gaseous SnF4(C2H4), name: (ethylene)tetrafluorotin by binary-encounter-Bethe (BEB) theory on G0W0 levels//ωB97X-D3(BJ) (remark: not checked against measurements) → electron-impact TICS at 15 eV 0.256 Å², electron-impact TICS at 20 eV 2.36 Å², electron-impact TICS at 30 eV 6.42 Å², electron-impact TICS at 50 eV 10.5 Å², electron-impact TICS at 70 eV 12.0 Å², electron-impact TICS at 100 eV 12.5 Å²
h-BN (space group P63/mmc), boron–aluminum complex (BN–AlB), at the measured lattice, charge +3, spin 1/2, about Cs symmetry, nucleus: B with 3 N at 1.42 to 1.51 Å, 2.55 Å from the atom with the most spin, mean of 2 alike by HSE06 (remark: in a test radical the isotropic part was over 25% off the all-electron value) → ¹¹B Fermi contact term A_iso 17.7 MHz, ¹¹B anisotropic hyperfine constant b (A∥ = a + 2b) 1.81 MHz